Simulation summary

crystal & symmetry & theory & result \\
\hline
barium iridium germanide (BaIrGe2) & #63 & DFT (r2SCAN) & EFG Vzz (Ba) -12.7 ×10²¹ V/m²; asymmetry parameter η of the Ba EFG tensor 0.66; Ba quadrupolar coupling constant CQ (absolute value) 72.5 MHz; maximum barium nuclear quadrupole resonance (NQR) frequency 38.7 MHz; EFG Vzz (Ge) 5.85 ×10²¹ V/m²; asymmetry parameter η of the Ge EFG tensor 0.66 \\
barium zirconium arsenide (BaZrAs2) & #166 & r2SCAN+rVV10 & EFG Vzz (Ba) -7.74 ×10²¹ V/m²; asymmetry parameter η of the Ba EFG tensor 0.00; Ba quadrupolar coupling constant CQ (absolute value) 44.2 MHz; maximum barium nuclear quadrupole resonance (NQR) frequency 22.1 MHz; EFG Vzz (Zr) -1.54 ×10²¹ V/m²; asymmetry parameter η of the Zr EFG tensor 0.00 \\